barium zirconium oxide (BaZrO$_3$) in I4/mcm, No. 140, +4.5% shear strain between [100] and [001] by r2SCAN meta-GGA => onset of strong absorption (10 per μm) 4.534 eV, reflectance at 589 nm 13.68 %, refractive index at 589 nm 2.174, extinction coefficient at 589 nm 0.000, refractive index at 193 nm 2.662, extinction coefficient at 193 nm 1.020
copper(I) gallium oxide (CuGaO$_2$) in Pna2$_1$, No. 33, -2.4% uniaxial strain along [001], other dimensions held by HSE06 hybrid DFT => onset of strong absorption (10 per μm) 2.547 eV, reflectance at 589 nm 15.74 %, refractive index at 589 nm 2.248, extinction coefficient at 589 nm 0.350, refractive index at 193 nm 1.926, extinction coefficient at 193 nm 0.714
krypton (Kr) in Fm$\bar{3}$m, No. 225 by rVV10 => onset of strong absorption (10 per μm) 7.470 eV, reflectance at 589 nm 4.514 %, refractive index at 589 nm 1.540, extinction coefficient at 589 nm 0.000, refractive index at 193 nm 1.750, extinction coefficient at 193 nm 0.000; vs measured: Kr (solid, Fm-3m): refractive index = 1.346 (at 546.1 nm, solid at the triple point)
MgZn5S6 in C222 by WC => onset of strong absorption (10 per μm) 3.599 eV, reflectance at 589 nm 21.48 %, refractive index at 589 nm 2.728, extinction coefficient at 589 nm 0.006, refractive index at 193 nm 2.140, extinction coefficient at 193 nm 2.117
InAl2As3 in Cc by r2SCAN meta-GGA => onset of strong absorption (10 per μm) 2.662 eV, reflectance at 589 nm 32.11 %, refractive index at 589 nm 3.606, extinction coefficient at 589 nm 0.170, refractive index at 193 nm 1.375, extinction coefficient at 193 nm 2.624
GeCl3 in R-3, at 4 GPa by r²SCAN+D3(BJ) => onset of strong absorption (10 per μm) 4.102 eV, reflectance at 589 nm 11.38 %, refractive index at 589 nm 2.018, extinction coefficient at 589 nm 0.000, refractive index at 193 nm 2.008, extinction coefficient at 193 nm 0.903
bismuth orthogermanate (Bi$_4$Ge$_3$O$_{12}$) in I4/mmm, No. 139, +4.5% uniaxial strain along [110] by TASK => onset of strong absorption (10 per μm) 4.954 eV, reflectance at 589 nm 15.19 %, refractive index at 589 nm 2.277, extinction coefficient at 589 nm 0.000, refractive index at 193 nm 2.852, extinction coefficient at 193 nm 1.413; vs measured: unstrained Bi4Ge3O12 (phase not stated): refractive index = 2.15 (scintillator, emission peak 480 nm)
K2Au2TiSe4 in C222, on the lattice of K2Ag2TiSe4 by r2SCAN meta-GGA => onset of strong absorption (10 per μm) 2.007 eV, reflectance at 589 nm 31.52 %, refractive index at 589 nm 3.407, extinction coefficient at 589 nm 0.693, refractive index at 193 nm 2.062, extinction coefficient at 193 nm 1.281
Tl$_2$SnSeTe in P2$_1$/m, No. 11, on the lattice of K2SnSeTe by DFT (PBEsol) (remark: doubtful) => onset of strong absorption (10 per μm) 1.019 eV, reflectance at 589 nm 46.13 %
HfZrSi2O8 in P-42m by r2SCAN meta-GGA => onset of strong absorption (10 per μm) 5.588 eV, reflectance at 589 nm 13.07 %, refractive index at 589 nm 2.133, extinction coefficient at 589 nm 0.000, refractive index at 193 nm 2.701, extinction coefficient at 193 nm 0.528
Cd$_4$Hf$_3$SnO$_{12}$ in P$\bar{1}$, No. 2 by r2SCAN meta-GGA => onset of strong absorption (10 per μm) 4.233 eV, reflectance at 589 nm 13.61 %, refractive index at 589 nm 2.169, extinction coefficient at 589 nm 0.000, refractive index at 193 nm 2.593, extinction coefficient at 193 nm 1.022
HfTiGe$_2$O$_8$ in I$\bar{4}$, No. 82, +1.6% biaxial strain in the (001) plane by DD-PBE0 => onset of strong absorption (10 per μm) 4.212 eV, reflectance at 589 nm 13.98 %, refractive index at 589 nm 2.194, extinction coefficient at 589 nm 0.000, refractive index at 193 nm 2.464, extinction coefficient at 193 nm 0.903